When BeCl2 [Fm-3m] is calculated with PBE+D3(BJ), the ΔE (vs. Ibam phase) is 1054 meV/atom.
We ran MS2 on a two-dimensional structure of molybdenum ditelluride (biaxial strain ε∥ = +1%) and found that its calculated lowest direct bandgap is 1.151 eV.
When β-silicon nitride is calculated with PET-OMAD-S+D3(BJ) (machine-learned potential), the minimum optical phonon frequency ω_min at the Γ point (imaginary modes negative) is 169.9 cm^-1.
We ran PBE+D3 on ordered Hg0.25Zn0.75S [Pm, #6] (at p = 3 GPa) and found that its calculated band gap Eg is 1.43 eV.
We ran DFT (LDA) on Hg5S4Se [Immm] and found that its atomic volume is 20.3 Å3/atom.
When MoReS4 [Cm] is calculated with PBE+D3(BJ), the atomic volume is 17.1 Å3/atom.
We ran SevenNet-0 (machine-learned potential) on PtRuGeSi [Pmc21, #26] and found that its incompressibility is 102 GPa.
We ran DFT (LDA) on intermetallic AgCuAu2 [P4/mmm, #123] (at the lattice parameters of AgCuZn2) and found that its mean density of states in a window of roughly ±0.2 eV centred on EF is 0.271 states/eV per atom and its average electron speed at the Fermi level is 11.84 10⁵ m/s.
We ran PET-OMAD-S (machine-learned potential) on Pb3S2Se [I4/mmm, #139] (ε_[001] = +1.5%, uniaxial) and found that its ΔE vs. the undeformed cell is 2.257 meV/atom and its axial stress under uniaxial loading (tensile positive) is 1.752 GPa.
We ran DFT-PBE on Lu5V2C7 (lutetium vanadium carbide) [Cmmm, #65] and found that its unit cell dimension a is 7.855 Å, its lattice constant b is 14.30 Å and its lattice parameter c is 3.355 Å.
We ran PET-MAD-S 1.6 (machine-learned potential) on Hg4SSeTe2 [Cm, #8] and found that its formation energy per atom is -0.20 eV per atom.
When Pb3ZrTi2O9 [Pmm2] is calculated with vdW-DF (remark: doubtful: it includes the strain energy of another functional's geometry), the formation energy per atom is -2.60 eV per atom.
When lithium hydride [Fm-3m, #225] (+2% uniaxial deformation along [111], cell otherwise fixed) is calculated with DFT-PBE, the static dielectric constant κ is 15.4. When unstrained LiH (Fm-3m) is measured, the static permittivity is 12.9 (298 K, lithium-7 isotope).
When Mo [Im-3m] is calculated with AM05, the mean density of states in a window of roughly ±0.2 eV centred on EF is 0.615 states/eV per atom and the average electron speed at the Fermi level is 7.942 10⁵ m/s.
We ran DFT-PBEsol on rocksalt cesium fluoride [Fm-3m, #225] (biaxially strained by +1.5% in the (001) plane) and found that its ΔE vs. the undeformed cell is 1.525 meV/atom and its average in-plane stress (tensile positive) is 0.774 GPa.
When intermetallic Mg2ScV [Pmmm, #47] (AFM, alternating (001) planes) is calculated with DFT-PBE, the mean density of states in a window of roughly ±0.4 eV centred on EF is 0.876 states/eV per atom, the max. atomic spin moment ms is 2.426 μB and the energy relative to the ferromagnetically initialized configuration is -68.90 meV per V atom.